Computed values

* MgAl2 in Cmmm, (010) surface, 6.3 Å film: PET-OMat-S (machine-learned potential) surface energy γ 0.73 J m⁻²
* Ba2AgSb in Fm-3m, (110) surface, 8.7 Å film: SevenNet-0 (machine-learned potential) surface energy γ 0.30 J m⁻²
* In<sub>2</sub>CO(11-20) surface in P3m1, 5.5 Å slab: SevenNet-l3i5 (machine-learned potential) surface energy γ 0.99 J m⁻²
* YAl<sub>3</sub>N<sub>4</sub>(100) surface in C2/m, 19.8 Å slab: MACE-MPA-0 (machine-learned potential) surface energy γ 1.72 J m⁻²
* InGa<sub>2</sub>ScN<sub>4</sub>(11-20) surface in P3m1, 6.7 Å slab: DFT-LDA (remark: doubtful: it includes the strain energy of another functional's geometry) surface energy γ 1.60 J m⁻²
* In2SeS in Pmn21, (100) surface, 4.0 Å film: DFT-LDA (remark: doubtful: it includes the strain energy of another functional's geometry) surface energy γ 0.27 J m⁻²
* LiAgCl<sub>2</sub>(11-20) surface in R-3m, 3.7 Å slab: PET-MAD-S 1.6 (machine-learned potential) surface energy γ 0.22 J m⁻²
* Li<sub>2</sub>TaNbO<sub>6</sub>(11-20) surface in R-3, 7.8 Å slab: SevenNet-0 (machine-learned potential) surface energy γ 0.97 J m⁻²
* Heusler FeCo2In in Fm-3m, (110) surface, 8.3 Å film: GGA-PBE (remark: doubtful: it includes the strain energy of another functional's geometry) surface energy γ 1.83 J m⁻²
* TiTaC<sub>2</sub>(110) surface in P4/mmm, 6.6 Å slab: GGA-PBE surface energy γ 1.53 J m⁻²
* CoCuAl(110) surface in I4mm, 6.0 Å slab: PET-OMat-S (machine-learned potential) surface energy γ 1.74 J m⁻²
* CoAg<sub>2</sub>Sn<sub>2</sub>(11-20) surface in P-6m2, 4.4 Å slab: GGA-PBEsol surface energy γ 1.01 J m⁻²
* CsCl-type cesium iodide(110) surface, 15.9 Å slab: GGA-PBEsol surface energy γ 0.13 J m⁻²
* copper indium diselenide (CuInSe<sub>2</sub>) in R3m, (11-20) facet, 4.1 Å slab: PET-OMat-S (machine-learned potential) surface energy γ 0.22 J m⁻²
* titanium aluminide (TiAl) in P4/nmm, (100) facet, 5.6 Å slab: EAM (force field) surface energy γ 1.30 J m⁻²
* K4NaCl5 in R-3m, (11-20) surface, 6.6 Å film: WC surface energy γ 0.33 J m⁻²
* YNi<sub>2</sub>Ge<sub>2</sub>(100) surface in I4/mmm, 8.1 Å slab: DFT-LDA (remark: doubtful: it includes the strain energy of another functional's geometry) surface energy γ 1.92 J m⁻²
* LiTiO2 in I41/amd, (001) surface, 6.3 Å film: DFT-LDA (remark: doubtful: it includes the strain energy of another functional's geometry) surface energy γ 1.15 J m⁻²
* lithium manganese arsenate (LiMnAsO<sub>4</sub>) in I-4, (100) facet, 12.4 Å slab: GGA-PBE surface energy γ 0.51 J m⁻²
* rock-salt thallium bromide(001) surface, 16.9 Å slab: GGA-PBE surface energy γ 0.07 J m⁻²
* MnCoNi<sub>2</sub>(110) surface in F-43m, 7.9 Å slab: MEAM (force field) surface energy γ 1.58 J m⁻²
* WZ aluminum arsenide(11-20) surface, 10.0 Å slab: r2SCAN+D3(BJ) (remark: doubtful: it includes the strain energy of another functional's geometry) surface energy γ 0.93 J m⁻²
* Al<sub>5</sub>P<sub>2</sub>As<sub>3</sub>(010) surface in Cm, 7.9 Å slab: revPBE+D3(BJ) (remark: doubtful: it includes the strain energy of another functional's geometry) surface energy γ 1.13 J m⁻²
* Co<sub>6</sub>Cu(11-20) surface in R-3m, 3.7 Å slab: SevenNet-l3i5 (machine-learned potential) surface energy γ 2.30 J m⁻²